* monoclinic C14H6F8Si in C2/c: r2SCAN+rVV10 shifted to the HSE06 gap static refractive index n(0) 1.75, optical permittivity ε_opt 3.08, refractive index at 589 nm 1.82, birefringence Δn at long wavelengths 0.450, birefringence at 589 nm 0.540, Abbe's number 15
* orthorhombic FrKAu2 in Amm2: r2SCAN shifted to the HSE06 gap static refractive index n(0) 3.60, optical permittivity ε_opt 12.9, refractive index at 589 nm 2.64, birefringence Δn at long wavelengths 1.178, birefringence at 589 nm 0.378, optical absorption edge at 1 μm⁻¹ (direct transitions only) 0.31 eV
* triclinic C2O3F6 in P-1: r2SCAN+rVV10 shifted to the HSE06 gap static refractive index n(0) 1.42, optical permittivity ε_opt 2.02, refractive index at 589 nm 1.43, birefringence Δn at long wavelengths 0.126, birefringence at 589 nm 0.132, Abbe's number 100
* rhombohedral Ac2MgVO6 in R-3: r2SCAN+U shifted to the HSE06 gap static refractive index n(0) 2.13, optical permittivity ε_opt 4.55, refractive index at 589 nm 2.22, birefringence Δn at long wavelengths 0.010, birefringence at 589 nm 0.032, Abbe's number 10